Calculated properties

Task: estimate the HSE06 ΔSCF on r2SCAN geometries result for an O atom (of a hydroxyl; neighbours In at 2.10 Å (which has 6 O), In at 2.23 Å (4 O); H at 0.974 Å; 0.97 Å from the defect) at interstitial H (charge -1; as a hydroxyl; nearest metals In at 2.6 Å, In at 2.7 Å, In at 2.9 Å, Ga at 3.1 Å and In at 3.3 Å) in InGaZnO$_4$ in a low-density amorphous state at 5.53 g/cm³ (remark: a learned potential made the glass; metals trap two of the electrons, and in HSE06 such forms are almost never as stable as charge +1; without the cell's charged background, about 0.2 eV higher per unit of positive charge).
Answer: O 1s BE shift vs. mean O BE of the defect-free film 0.37 eV